Computed values

## IrPd$_{2}$In$_{4}$ [I4/mmm, tetragonal]
r²SCAN results
elastic tensor component C$_{11}$: 146 GPa
elastic tensor component C$_{12}$: 125 GPa
elastic tensor component C$_{13}$: 117 GPa
elastic tensor component C$_{33}$: 150 GPa
elastic tensor component C$_{44}$: 59.0 GPa
elastic tensor component C$_{66}$: 49.2 GPa

## AgSCN [C2/c]
r²SCAN results
elastic tensor component C$_{11}$: 33.4 GPa
elastic tensor component C$_{12}$: 24.9 GPa
elastic tensor component C$_{13}$: 25.6 GPa
elastic tensor component C$_{22}$: 33.8 GPa
elastic tensor component C$_{23}$: 19.1 GPa
elastic tensor component C$_{33}$: 35.2 GPa

## CuAlSeS [Cc, monoclinic]
r²SCAN results
elastic tensor component C$_{11}$: 131 GPa
elastic tensor component C$_{12}$: 38.8 GPa
elastic tensor component C$_{13}$: 66.4 GPa
elastic tensor component C$_{22}$: 131 GPa
elastic tensor component C$_{23}$: 66.6 GPa
elastic tensor component C$_{33}$: 111 GPa

## ordered Hf$_{2.5}$Ti$_{0.5}$Ru$_{2}$ [P4/mmm, tetragonal]
r²SCAN results
elastic tensor component C$_{11}$: 352 GPa
elastic tensor component C$_{12}$: 93.6 GPa
elastic tensor component C$_{13}$: 101 GPa
elastic tensor component C$_{33}$: 263 GPa
elastic tensor component C$_{44}$: 84.0 GPa
elastic tensor component C$_{66}$: 73.8 GPa

## CuIn$_{3}$P$_{2}$Te$_{2}$ [P$\bar{4}$m2, tetragonal]
r2SCAN+rVV10 results
elastic tensor component C$_{11}$: 103 GPa
elastic tensor component C$_{12}$: 29.7 GPa
elastic tensor component C$_{13}$: 49.2 GPa
elastic tensor component C$_{33}$: 84.0 GPa
elastic tensor component C$_{44}$: 35.8 GPa
elastic tensor component C$_{66}$: 17.2 GPa

## double perovskite Ba2NiMoO6 [Fm-3m]
r2SCAN+U results
elastic tensor component C$_{11}$: 221 GPa
elastic tensor component C$_{12}$: 105 GPa
elastic tensor component C$_{44}$: 92.0 GPa

## CrFeAs [F$\bar{4}$3m, cubic]
r²SCAN results
elastic tensor component C$_{11}$: 131 GPa
elastic tensor component C$_{12}$: 46.7 GPa
elastic tensor component C$_{44}$: 55.4 GPa

## Ag$_{2}$TeSe$_{2}$ [C2/m, monoclinic]
r2SCAN+rVV10 results
elastic tensor component C$_{11}$: 65.5 GPa
elastic tensor component C$_{12}$: 43.9 GPa
elastic tensor component C$_{13}$: 46.9 GPa
elastic tensor component C$_{22}$: 109 GPa
elastic tensor component C$_{23}$: 62.3 GPa
elastic tensor component C$_{33}$: 101 GPa

## La$_{3}$In$_{7}$ [Cmmm, orthorhombic]
r²SCAN results
elastic tensor component C$_{11}$: 84.2 GPa
elastic tensor component C$_{12}$: 32.0 GPa
elastic tensor component C$_{13}$: 37.6 GPa
elastic tensor component C$_{22}$: 70.0 GPa
elastic tensor component C$_{23}$: 33.0 GPa
elastic tensor component C$_{33}$: 73.4 GPa

## SrPd2SbAs [P4/nmm]
r²SCAN results
elastic tensor component C$_{11}$: 126 GPa
elastic tensor component C$_{12}$: 63.5 GPa
elastic tensor component C$_{13}$: 72.9 GPa
elastic tensor component C$_{33}$: 136 GPa
elastic tensor component C$_{66}$: 21.3 GPa

## Sc$_{4}$MgRuGa$_{2}$ [R$\bar{3}$m, rhombohedral]
r²SCAN results
elastic tensor component C$_{11}$: 163 GPa
elastic tensor component C$_{12}$: 66.4 GPa
elastic tensor component C$_{13}$: 31.6 GPa
elastic tensor component C$_{33}$: 197 GPa
elastic tensor component C$_{44}$: 32.6 GPa
elastic tensor component C$_{14}$: -14.6 GPa

## BaIn$_{3}$Bi$_{2}$ [C2/m, monoclinic]
r2SCAN+rVV10 results
elastic tensor component C$_{44}$: 7.9 GPa
elastic tensor component C$_{55}$: 21.4 GPa
elastic tensor component C$_{66}$: 13.2 GPa
elastic tensor component C$_{15}$: 1.5 GPa
elastic tensor component C$_{25}$: -3.0 GPa
elastic tensor component C$_{35}$: -5.0 GPa